TaW2N3 (P-6m2), neutral N vacancy (next to 3 Ta and 3 W), 24-atom cell
functional: r²SCAN
density of states N(E) averaged over approximately E_F ± 0.4 eV: 0.370 states/eV per atom

orthorhombic HfZr2MoB8 (Pmmm, orthorhombic), Ta atom occupying a Zr lattice site (TaZr) (site 2 of 2), 25% Ta
functional: optB88-vdW
density of states N(E) averaged over approximately E_F ± 0.4 eV: 0.257 states/eV per atom

HfTaSe4, 2D sheet, under -3% of biaxial strain in its plane
functional: RPBE
density of states N(E) averaged over approximately E_F ± 0.4 eV: 0.363 states/eV per atom

tetragonal LaYCu2Sb4 (P4mm, tetragonal), neutral B in an interstitial position (B_i), 32-atom cell
functional: r²SCAN
density of states N(E) averaged over approximately E_F ± 0.4 eV: 0.238 states/eV per atom